Simulation summary

According to r2SCAN ΔSCF, a Ga atom (neighbours O at 1.81, 1.82, 1.86 and 1.87 Å; nearest metal Zn at 2.91 Å) in amorphous Ga-Zn oxide (Ga:Zn = 1:5) (defect-free, quenched sample 6) (remark: not checked against measurements; a learned potential made the glass) has a Ga 2p core-level shift (CLS) from the mean Ga binding energy in the pristine film of -0.14 eV. According to HSE06 ΔSCF, a Ga atom (bonded to 4 O at 1.80 to 1.89 Å; 3.4 Å from the defect's centre; 3.4 Å into the amorphous InGaZnO4 from the interface) at an O vacancy with added F (charge +1; 4.0 Å into the amorphous InGaZnO4 from the interface) in a stack of atomistic model 2 of the all-amorphous SiO₂-on-InGaZnO₄ stack (remark: atoms' shifts narrowly missed their lab check; one small model of the interface; includes a wider rearrangement of the stack; atoms move off their sites) has a Ga 2p core-level shift with respect to the mean binding energy in the interior of a-InGaZnO₄ without the defect of 0.15 eV. At the HSE06 ΔSCF on r2SCAN geometries level, a Ga atom (neighbours O at 1.86, 1.88 and 1.94 Å; H at 1.54 Å; nearest metal Ga at 3.12 Å; 1.54 Å from the defect) at interstitial H (charge -1; as H on metal; nearest metals Ga at 1.5 Å, Ga at 2.5 Å, Ga at 3.0 Å, Ga at 3.1 Å and Ga at 3.3 Å) in non-crystalline In-Ga oxide of metal composition In:Ga = 1:2 (remark: not checked against measurements; a learned potential made the glass; usually not the lowest form at this charge; without the cell's charged background, about 0.2 eV higher per unit of positive charge) shows a Ga 2p core-level shift (CLS) from the mean Ga binding energy in the pristine film of -0.35 eV. At the r2SCAN ΔSCF level, a metal with a share of the trapped electrons at an O vacancy (charge 0) in amorphous Ga2O3 (remark: not checked against measurements; a learned potential made the glass; some sites include a lasting rearrangement of the glass) shows a mean Ga 2p core-level binding-energy shift over 62 Ga sites (relative to the Ga mean in the defect-free film) of -0.35 eV, a Ga 2p BE shift vs. the defect-free film's Ga mean (lowest of 62 Ga sites) of -0.96 eV, a Ga 2p chemical shift with respect to the average Ga 2p binding energy in the defect-free film, highest of 62 sites where that atom is gallium of 0.24 eV, a 1-sigma scatter of the Ga 2p core-electron binding energy shift (ΔCEBE) across 62 sites where the atom concerned is gallium of 0.31 eV, a ΔEB(Ga 2p) relative to the Ga average in the defect-free film (mean of the 41 sites coordinated to 3 O) of -0.31 eV and a ΔEB(Ga 2p) relative to the Ga average in the defect-free film (mean of the 19 sites coordinated to 4 O) of -0.42 eV. At the PBEsol ΔSCF on r2SCAN geometries level, osmium substituting for gallium (Os_Ga) in cubic gallium phosphide (charge +1, atom: Ga with 4 P at 2.35 to 2.41 Å, 3.9 Å from the defect) (remark: such values missed their lab check, which had only other elements; one k-point can split like atoms by about 0.3 eV) shows a Ga 2p core-level shift relative to the perfect crystal of 0.18 eV. According to HSE06 ΔSCF, a Ga atom (bonded to 3 N at 1.93 to 1.94 Å; 2.0 Å from the defect's centre; 3.6 Å into the GaN from the interface at the Ga face (0001) of GaN) at an N vacancy (charge +1; 4.2 Å into the GaN from the interface at the Ga face (0001) of GaN) in a stack of coherently strained Al₀.₂₅Ga₀.₇₅N on GaN(0001) (remark: atoms' shifts narrowly missed their lab check; one small model of the interface; the alloy is an ordered stand-in) has a Ga 2p core-level shift relative to the same atom in the defect-free structure of 0.60 eV. At the LAK ΔSCF on r2SCAN geometries level, the metal atom (of those within 4 Å) whose 1s level changes most at interstitial H (charge +1) in a-InGaZnO (In:Ga:Zn = 1:2:1) (remark: not checked against measurements; a learned potential made the glass; without the cell's charged background, about 0.2 eV higher per unit of positive charge; some sites include a lasting rearrangement of the glass) shows a mean Ga 2p core-level binding-energy shift over 9 Ga sites (relative to the Ga mean in the defect-free film) of 0.20 eV, a Ga 2p BE shift vs. the defect-free film's Ga mean (lowest of 9 Ga sites) of -0.23 eV, a Ga 2p chemical shift with respect to the average Ga 2p binding energy in the defect-free film, highest of 9 sites where that atom is gallium of 0.86 eV, a ΔEB(Ga 2p) relative to the Ga average in the defect-free film (mean of the 5 sites coordinated to 4 O) of 0.18 eV, a ΔEB(Ga 2p) relative to the Ga average in the defect-free film (mean of the 4 sites coordinated to 5 O) of 0.22 eV and a mean In 3d core-level binding-energy shift over 10 In sites (relative to the In mean in the defect-free film) of 0.47 eV. According to LAK ΔSCF on r2SCAN geometries, a Ga atom (neighbours O at 1.76, 1.83 and 1.92 Å; H at 1.67 Å; nearest metal Ga at 3.07 Å; 1.67 Å from the defect) at an O vacancy holding one H (charge +1; as H on metal; the missing O was bonded to 1 In and 2 Ga; nearest metals Ga at 1.6 Å, Ga at 2.0 Å, In at 2.5 Å, Ga at 3.3 Å and Ga at 3.6 Å) in non-crystalline In-Ga oxide of metal composition In:Ga = 1:5 (remark: not checked against measurements; a learned potential made the glass; without the cell's charged background, about 0.2 eV higher per unit of positive charge) has a Ga 2p core-level shift (CLS) from the mean Ga binding energy in the pristine film of -0.12 eV. According to r2SCAN ΔSCF, a Ga atom (with a share of the trapped electrons; neighbours O at 1.85, 1.95 and 1.98 Å; nearest metal In at 2.66 Å; 2.41 Å from the defect) at interstitial H (charge -1; as a hydroxyl; nearest metals Zn at 2.4 Å, Ga at 2.4 Å, In at 2.6 Å, In at 2.8 Å and Zn at 3.0 Å) in a-InGaZnO (In:Ga:Zn = 2:1:3) (remark: not checked against measurements; a learned potential made the glass; metals trap two of the electrons, and in HSE06 such forms are almost never as stable as charge +1; without the cell's charged background, about 0.2 eV higher per unit of positive charge) has a Ga 2p core-level shift (CLS) from the mean Ga binding energy in the pristine film of -0.31 eV. At the HSE06 ΔSCF level, a Ga atom (bonded to 3 N at 1.87 to 1.89 Å and 1 H at 1.91 Å; bonded to the added H; 3.5 Å into the Al0.25Ga0.75N from the interface at the N face (000-1) of Al0.25Ga0.75N) at interstitial H (charge +1; 5.4 Å into the Al0.25Ga0.75N from the interface at the N face (000-1) of Al0.25Ga0.75N) in a stack of (0001) Al₀.₂₅Ga₀.₇₅N capped with Al₂O₃ (remark: atoms' shifts narrowly missed their lab check; one small model of the interface; the glass has partly ordered) shows a Ga 2p core-level shift relative to the same atom in the defect-free structure of 1.35 eV. At the LAK ΔSCF on r2SCAN geometries level, a Ga atom (with a share of the trapped electrons; neighbours O at 1.86, 1.88 and 1.89 Å; nearest metal In at 2.74 Å; 1.31 Å from the defect) at an O vacancy with one H 3.6 Å away (charge -1; as H on metal; the missing O was bonded to 3 In and 1 Ga; the metals nearest to the vacant site are Ga at 1.3 Å, In at 1.7 Å, In at 2.6 Å, In at 2.6 Å and In at 3.7 Å) in non-crystalline In-Ga oxide of metal composition In:Ga = 3:1 (remark: not checked against measurements; a learned potential made the glass; metals trap two of the electrons, and in HSE06 such forms are almost never as stable as charge +1; without the cell's charged background, about 0.2 eV higher per unit of positive charge) shows a Ga 2p core-level shift (CLS) from the mean Ga binding energy in the pristine film of -0.14 eV. At the PBEsol ΔSCF on HSE06 geometries level, a Ga atom (bonded to 3 O at 1.86 to 1.98 Å and 1 Zn at 2.39 Å; 1.4 Å from the defect's centre; 0.6 Å into the amorphous InGa3Zn2O8 from the interface) at an O vacancy (charge 0; 0.2 Å into the amorphous InGa3Zn2O8 from the interface) in a stack of amorphous InGa₃Zn₂O₈ with an amorphous Al₂O₃ overlayer (remark: atoms' shifts narrowly missed their lab check; one small model of the interface) shows a Ga 2p core-level shift relative to the same atom in the defect-free structure of -0.71 eV, a contribution of initial-state effects to the gallium 2p XPS shift compared with the same atom without the defect of -0.21 eV and a final-state term of ΔEB(Ga 2p) relative to the same atom in the defect-free model of -0.50 eV. According to PBEsol ΔSCF on r2SCAN geometries, an antimony monovacancy neighboring a gallium monovacancy (V_Sb–V_Ga) in zinc-blende gallium antimonide in F4̄3m (charge -2, atom: Ga with 4 Sb at 2.64 to 2.68 Å, 4.2 Å from the defect) (remark: such values missed their lab check, which had only other elements; one k-point can split like atoms by about 0.3 eV) has a Ga 2p core-level shift relative to the perfect crystal of -0.55 eV. At the LAK ΔSCF on r2SCAN geometries level, a Ga atom (neighbours O at 1.86, 1.90, 1.95 and 2.27 Å; H at 1.55 Å; nearest metal Ga at 2.86 Å; 1.55 Å from the defect) at an O vacancy holding one H (charge +1; as H on metal; the missing O was bonded to 2 Ga and 1 Zn; nearest metals Ga at 1.7 Å, Zn at 3.0 Å, Ga at 3.0 Å, Ga at 3.2 Å and Ga at 3.5 Å) in amorphous Ga-Zn oxide (Ga:Zn = 2:1) (remark: not checked against measurements; a learned potential made the glass; includes a lasting rearrangement of the glass; without the cell's charged background, about 0.2 eV higher per unit of positive charge) shows a Ga 2p core-level shift (CLS) from the mean Ga binding energy in the pristine film of -0.19 eV. According to PBEsol ΔSCF on r2SCAN geometries, Ga on Zr's site next to Ga on Zr's site in monoclinic ZrO2 in P21/c (charge -2, atom: Ga with 5 O at 1.92 to 2.06 Å, part of the defect) (remark: such values missed their lab check, which had only other elements) has a Ga 2p XPS chemical shift vs. Ga on the Zr site (q = -1) of -0.10 eV. According to r2SCAN ΔSCF, a Ga atom (neighbours O at 1.86, 1.89, 2.07 and 2.10 Å; H at 1.67 Å; nearest metal Zn at 2.83 Å; 1.67 Å from the defect) at an O vacancy holding one H (charge +1; as H on metal; the missing O was bonded to 1 Ga and 3 Zn; nearest metals Ga at 1.9 Å, Zn at 2.0 Å, Zn at 2.5 Å, Zn at 2.6 Å and Zn at 3.5 Å) in amorphous Ga-Zn oxide (Ga:Zn = 1:2) (remark: not checked against measurements; a learned potential made the glass; without the cell's charged background, about 0.2 eV higher per unit of positive charge) has a Ga 2p core-level shift (CLS) from the mean Ga binding energy in the pristine film of 0.24 eV.